Calculated properties

r²SCAN run on oxygen-deficient antipolar Pbca HfO2 with cation fractions of 12.5% Gd and 6.25% Ti compensated by vacancies at 3.12% of the oxygen positions, no applied stress, one SQS realization with cell contents Hf26Gd4Ti2O62 (remark: not checked against measurements) finished: min(a_pc, b_pc, c_pc) = 5.047 angstrom, intermediate pseudocubic lattice parameter = 5.127 angstrom, longest pseudocubic lattice constant = 5.241 angstrom
PBEsol ΔSCF on r²SCAN+rVV10 geometries run on clean Ir(111), Si atom (in H3NSi3; bonded to H and N, and to 3 Ir of the surface) of reacted trisilylamine (split into H3NSi3 (on Ir) and 6 × H (on Ir)), 0.98 nm⁻² coverage (remark: its lab check passed, but had no case like this; other products may be lower) finished: BE(Si 2p3/2) relative to the Fermi edge with single-line experimental calibration = 100.24 eV
r²SCAN+rVV10//rev-vdW-DF2 run on the reaction CNH2* → CNH* + H* on Rh(111) (remark: not checked against measurements; the slab's lower magnetic state isn't used) finished: ΔE of reaction with adsorbates at infinite separation = 0.35 eV
PBE0-D3(BJ) run on gaseous V(CF3)Cl3 finished: d(V-C), centre to ligand = 2.065 angstrom, minimum V-Cl distance from the central atom to a ligand = 2.108 angstrom, longest V–Cl distance from central atom to ligand = 2.127 angstrom, intrinsic atomic orbital (IAO) charge of the central V atom = 1.15 e, QTAIM charge on the central V = 1.81 e
r²SCAN+rVV10//rev-vdW-DF2 run on the reaction SiClI3* → SiClI2* + I* on Si-terminated tetragonal MoSi2(112) (remark: not checked against measurements; an adsorbate has partly split) finished: ΔE of reaction with adsorbates at infinite separation = -0.62 eV
r²SCAN run on hcp Ru(0001) / Pnma Rh2Si(010) junction, stack given from the bottom upwards, 12:2 matched surface cells, coherency strain up to 2.4%, azimuthal misorientation 3° between successive crystals' close-packed rows (remark: an idealized interface) finished: interface plane spacing, Ru (lower) / Rh2Si (upper) = 2.19 angstrom, minimum Ru-Si interatomic distance, lower Ru to upper Rh2Si = 2.46 angstrom, minimum Ru-Rh interatomic distance, lower Ru to upper Rh2Si = 2.54 angstrom
r²SCAN-D4//ωB97X-D3(BJ) run on gas-phase dissociative electron attachment e⁻ + AlCpH → AlH + Cp⁻ (remark: not checked against measurements) finished: thermodynamic threshold (T = 0 K) = 0.70 eV
r²SCAN run on amorphous mixed oxide of indium, gallium and zinc in the atomic proportions 4:1:1, In atom (neighbours O at 2.07, 2.11, 2.16, 2.20 and 2.46 Å; nearest metal In at 3.05 Å; 2.33 Å from the defect) at an O vacancy (charge +1; the missing O was bonded to 4 In; nearest metals In at 2.2 Å, In at 2.3 Å, In at 2.5 Å, In at 2.7 Å and Ga at 3.3 Å) (remark: a learned potential made the glass; it may ionize in a larger cell; this form is never the stable one in HSE06) finished: s contribution to the local spin moment in the PAW sphere = 0.042 electrons, p-orbital spin population in the atom's PAW sphere = 0.027 electrons, net spin of d character in the atom's projector augmented-wave sphere = 0.007 electrons
scalar-relativistic LDA run on isolated neutral Mn–Sn atom pair, lowest state found, E(AB) − E(A) − E(B) (remark: not checked against measurements) finished: interaction energy at a separation of 0.7 Å = 603.5 eV, interaction energy at a separation of 0.8 Å = 368.7 eV, interaction energy at a separation of 0.9 Å = 236.9 eV, interaction energy at a separation of 1 Å = 154.9 eV, interaction energy at a separation of 1.1 Å = 100.8 eV, interaction energy at a separation of 1.2 Å = 64.92 eV
HSE06 ΔSCF on r²SCAN+rVV10 geometries run on Ge(100)-(2×1), with one H on each dimer atom, O atom (in ClMoO2; bonded to Mo; one of 2 alike) of the adsorbed product of the step Ge-H* + MoO2Cl2 → Ge-MoO2Cl* + HCl, coverage 0.78 per nm² (remark: its lab check passed, but had no case like this; the product may have lower forms; less sure, as electrons probably drifted into a level that the hole pulls down) finished: O 1s core ionization energy (relative to the vacuum level of the surface with no adsorbate, calibrated using one experimental peak) = 535.06 eV
PBEsol run on single Ru adatom on W(110) with Bi in a quarter of its top layer (remark: the same calculation in r2SCAN+rVV10 missed its lab check on metal adatoms; the adatom is metastable, as it's lower once it enters or rearranges the surface; probably depends on the cell's size; the added element's arrangement is assumed) finished: ΔE_ads from the free atom (negative = exothermic) = -6.531 eV
transition-state theory on ωB97M-V//r²SCAN+rVV10 run on amorphous Si3N4, surface groups: 4.3 NH2/nm² + 4.3 NH/nm², reaction N-H* + HfCl4 → N-HfCl3* + HCl at a full inhibitor layer of CF3COOH (bound by CF3COOH + NH2* → C2O2F3* + NH3; 3.4 per nm²), less one molecule per cell,, at a gas pressure of 10 Pa, in a 1.16 nm² simulation cell (remark: not checked against measurements; its edge-sharing tetrahedra may be unusually reactive; one patch of a glass that a learned potential made; the slab has a lower form; with estimated vibrations) finished: log10 of net reaction events per site per second at 150 °C, disregarding competing reactions = 1.0, log10 of net reaction events per site per second at 250 °C, disregarding competing reactions = 0.9, log10 of net reaction events per site per second at 350 °C, disregarding competing reactions = 0.6
r²SCAN+rVV10 run on Hf-substituted wurtzite GaN (cation-site fraction 18.8%) with compensating cation vacancies (cation-site fraction 6.25%), zero external stress, random alloy modelled by one Ga36Hf9N48 SQS, no domain walls (remark: not checked against measurements) finished: C11 = 283 GPa, C12 = 128 GPa, C13 = 108 GPa, C33 = 219 GPa, C44 = 75 GPa
HSE06 on r²SCAN+rVV10 geometries run on monolayer MoSe2 on a polar monolayer of α-In2Se3-type Ga2Se3, 2×2 on √3×√3 cells, rotated by 30°, the polar layer strained to fit, the polar layer's dipole towards MoSe2, which lies on its fourfold side (remark: not checked against measurements) finished: computed E_gap = 1.64 eV
r²SCAN with semicore states run on amorphous mixed oxide of indium, gallium and zinc in the atomic proportions 3:1:2, Zn atom (bonded to 4 O at 1.97 to 2.05 Å), defect-free, melt-quenched sample 2 (remark: such values missed their lab check; a learned potential made the glass) finished: ⁶⁷Zn quadrupolar coupling constant C_Q = 17.2 MHz
ωB97M-V/C-PCM//B3LYP-D4 run on formation of H2O and SiH(SiH3)2(OSiH2OH) from H2O2 and SiH(SiH3)2(SiH2OH) in aqueous solution, in pure water, 1 M undissociated molecules, continuum solvation only (remark: checked against only a few measurements) finished: free energy of reaction ΔG_r (T = 25 °C) = -513.3 kJ/mol